First-principles data

Calculations on the (1 0 1) face of VW4Si3 (I4/mcm) (10.7 Å film) with rev-vdW-DF2 (remark: doubtful: it includes the strain energy of another functional's geometry) yield a surface formation energy of 2.68 J m-2.

Calculations on an Al dopant on a Si site (Al_{Si}) in Pt5AgSi (P4/mmm) (1 in 4) with optB88-vdW yield an average DOS within approximately ±0.4 eV of the Fermi level of 0.742 states/eV per atom.

Calculations on Pb2Ti4O9Cl2 (C2/m) with SevenNet-0 (machine-learned potential) yield a Debye characteristic temperature from elastic data of 296.1 K.

Calculations on NiAuBi3 (P21/m) with DFT-PBEsol yield a Debye characteristic temperature from elastic data of 142.4 K.

With DFT (LDA), we obtain for neutral B on the P site (B_{P}) (site 2 of 2) in B2NP (R3m) (32-atom cell, from the pure elements) (remark: doubtful: it includes the strain energy of another functional's geometry) an E_form of 1.24 eV.

Calculations on the (100) surface of CaNiSiGe2 (I4mm) (6.3 Å film) with DFT (LDA) yield a vacuum work function of 4.22 eV.

Calculations on rhombohedral Sb (R-3m) with AM05 yield an average DOS within approximately ±0.4 eV of the Fermi level of 0.207 states/eV per atom.

Calculations on MgZr2Pt (P4mm) with mBEEF (remark: doubtful: it includes the strain energy of another functional's geometry) yield a formation energy of -0.60 eV/atom.